## one gallium atom on an unsupported 1H-phase WSe2 monolayer with one selenium vacancy on the upper side
rev-vdW-DF2 on r²SCAN+rVV10 geometries results
remark: the same calculation in r2SCAN+rVV10 missed its lab check
binding energy (at its deepest site, against the free atom, positive if bound): 1.87 eV
energy relative to the free atom (at the transition state for passing through): 2.05 eV
energy relative to an adatom on the pristine sheet (at its deepest site): -1.11 eV
energy relative to an adatom on the pristine sheet (at the transition state for passing through): 2.81 eV

## amorphous In-Ga-Zn oxide (In:Ga:Zn = 2:1:1), In atom (bonded to 6 O; 3.65 Å from the defect) at an O vacancy (charge 0; the missing O was bonded to 2 In and 1 Ga; nearest metals In at 1.6 Å, In at 1.8 Å, In at 2.7 Å, Ga at 2.8 Å and Ga at 3.4 Å)
DFT-r2SCAN results
remark: not checked against measurements; a learned potential made the glass; with the core hole its sign may differ
initial-state In 1s binding-energy shift (relative to its element's mean in the defect-free film): -0.18 eV
initial-state In 1s binding-energy shift (relative to the same atom without the defect): -0.01 eV

## H* on Rh(211) with 15.0 pre-adsorbed H* per nm², 1.07 nm² cell
rev-vdW-DF2 results
shortest bond from adsorbate H to surface Rh: 1.83 Å

## wurtzite InN [P63mc], Ta on In's site
r²SCAN with HSE06 band edges results
remark: a further charge may be stable; this method missed its lab check
highest stable charge: 2 e
lowest stable charge: 0.00 e

## P segregated to the Σ3(110) twist grain boundary of bcc Mo, one solute atom per 0.84 nm²
DFT-PBEsol results
remark: only its sign in r2SCAN was checked against measurements
Rice-Wang change in the work of separation per solute atom (negative if embrittling) (solute left where the cleavage finds it): -1.44 eV

## P21/c ZrO2 co-doped with 6.25% Al and 6.25% Gd on the cation sublattice, charge-compensated by vacancies on 3.12% of O sites, stress-free, one quasi-random Zr28Al2Gd2O62 cell
DFT-HSE06 results
remark: not checked against measurements; 4f levels left out
calculated band gap (counting any defect levels): 5.14 eV

## gas-phase silylation Ru(EtCp)(dmpd) + SiH4 → Ru(SiH3)(dmpd) + EtCpH, EtCpH: 1-ethylcyclopentadiene, dmpd: 2,4-dimethylpentadienyl
transition-state theory with Eckart tunneling on PBE0-D3(BJ)//ωB97X-D3(BJ) results
remark: not checked against measurements; in ωB97M-V at 300 °C it's limited by the products' separation, so only an upper bound; part of the path wasn't followed, so the barrier may be higher
log10 of the rate constant in cm³ molecule⁻¹ s⁻¹ (100 °C, high-pressure limit): -41.6
log10 of the rate constant in cm³ molecule⁻¹ s⁻¹ (200 °C, high-pressure limit): -34.0
log10 of the rate constant in cm³ molecule⁻¹ s⁻¹ (300 °C, high-pressure limit): -29.1
log10 of the rate constant in cm³ molecule⁻¹ s⁻¹ (400 °C, high-pressure limit): -25.6

## gas-phase dissociation Ru(OMe) → Ru + OCH3
CCSD(T)//ωB97X-D3(BJ) results
remark: not checked against measurements; an atom's spin-orbit lowering may be too small
bond dissociation energy at 0 K: 2.79 eV

## anatase-type TiO2 doped with 2 Ti-site Ta and 2 O-site N per 8 formula units, lowest arrangement found, stress-free, space group P2221
DFT-PBEsol results
remark: not checked against measurements
lowest zone-center optical phonon (24-atom cell, no LO-TO splitting): 56 cm-1
highest zone-center optical phonon (24-atom cell, no LO-TO splitting): 1002 cm-1

## wurtzite AlN with Ge on 6.25% of the cation sites and compensating vacancies on 2.08% of the cation sites, stress-free, one quasi-random Al44Ge3N48 cell
DFT-r2SCAN results
remark: the same calculation in r2SCAN+rVV10 missed its lab check
electromechanical coupling kt²: 6.6 %

## wurtzite ZnO with 33.3% Mg on the cation sublattice, (0001) film at +2% biaxial strain, one quasi-random Zn32Mg16O48 cell, lowest unconstrained path found for polarization reversal in 48 formula units
DFT-PBEsol results
remark: not checked against measurements
switching barrier: 47.0 meV per formula unit

## RhSi [Pnma], Cl_i defect
DFT-PBEsol results
remark: not checked against measurements; a host atom left its site as it relaxed; may not be converged with the cell's size; may depend on the cell's size
formation energy relative to that of Cl's most stable site (extreme Rh-rich limit, where a native defect costs no energy): 4.46 eV
formation energy relative to that of Cl's most stable site (extreme Si-rich limit, where a native defect costs no energy): 3.16 eV
formation energy relative to that of Cl's most stable site (chemical potentials midway between their two extremes): 2.95 eV

## (010) crystal face of the monoclinic P21/c polymorph of HfO2, with water at a chemical potential of -1.5 eV from a free molecule's energy at 0 K, lowest termination found
r²SCAN+rVV10 results
remark: this method missed its lab check
surface energy: 1.65 J/m²

## protolytic elimination of HBr from NbBr5 + HCOOH to form Nb(HCOO)Br4 in the gas phase
transition-state theory with Eckart tunneling on PW6B95-D3(BJ)//ωB97X-D3(BJ) results
remark: the same calculation in ωB97M-V missed its lab check on rates
log10 of the rate constant in cm³ molecule⁻¹ s⁻¹ (100 °C, high-pressure limit): -15.4
log10 of the rate constant in cm³ molecule⁻¹ s⁻¹ (200 °C, high-pressure limit): -15.1
log10 of the rate constant in cm³ molecule⁻¹ s⁻¹ (300 °C, high-pressure limit): -14.9
log10 of the rate constant in cm³ molecule⁻¹ s⁻¹ (400 °C, high-pressure limit): -14.7

## splitting of CH2C(O)O* into co-products CH2* and CO2* on the (0001) face of ruthenium
harmonic transition-state theory on r²SCAN+rVV10//rev-vdW-DF2 results
remark: the same calculation in rev-vdW-DF2 missed its lab check on barriers
log10 of the forward rate constant in s⁻¹ (200 °C): 1.7
log10 of the forward rate constant in s⁻¹ (300 °C): 3.8
log10 of the forward rate constant in s⁻¹ (400 °C): 5.4
log10 of the backward rate constant in s⁻¹ (300 °C, per site at unit coverages): 4.3

## gaseous InMe(SiMe3), name: methyl(trimethylsilyl)indium
binary-encounter-Bethe (BEB) theory on Hartree-Fock orbitals with an ωB97M-V threshold results
remark: not checked against measurements
electron-impact ionization rate coefficient (Maxwellian electrons, kT = 2 eV): 1.6e-15 m³/s
electron-impact ionization rate coefficient (Maxwellian electrons, kT = 3 eV): 7.7e-15 m³/s
electron-impact ionization rate coefficient (Maxwellian electrons, kT = 5 eV): 3.6e-14 m³/s
electron-impact ionization rate coefficient (Maxwellian electrons, kT = 10 eV): 1.6e-13 m³/s